LDA gives RbPbTlBr6 (P312) (remark: doubtful: it includes the strain energy of another functional's geometry) an E_f of -1.15 eV atom⁻¹.
PET-OMat-S+D3(BJ) (machine-learned potential) gives cubic NbRuAs (F-43m) an E_f of -0.42 eV atom⁻¹.